{"formula": "AuAl", "sg": "P21/m", "case": "0.2 at.% excess Al, cell with β = 92°", "xc": "PBEsol + dilute-defect thermodynamics", "remark": "the same calculation in r2SCAN missed its lab check on diffusion in compounds; a lower path may exist", "effective activation energy at 300 °C of diffusion by the Au vacancy, formation plus migration (across (100)) [eV]": 1.75, "effective activation energy at 300 °C of diffusion by the Al antisite-vacancy pair, formation plus migration (across (100)) [eV]": 1.64, "effective activation energy at 300 °C of diffusion by the Au antisite-vacancy pair, formation plus migration (across (100)) [eV]": 4.25, "effective activation energy at 300 °C of diffusion by the divacancy, formation plus migration (across (100)) [eV]": 2.52, "effective activation energy at 300 °C of diffusion by the Al interstitial, formation plus migration (across (100)) [eV]": 2.00}